Compound & Functional & Solute segregation energy at the strongest trapping site [eV] & Volume increase per atom of solute in solid solution [Å3] \\
\hline
Ag in Pt at 500 K & DFT (r2SCAN) & -0.356 & 1.237 \\
F in Mo at 600 K & DFT (r2SCAN) & -3.159 & -1.636 \\